DFT results

LuIn3 (space group Pm-3m)
functional: r²SCAN
remark: without LO-TO splitting
highest optical phonon frequency at Γ: 142 cm^-1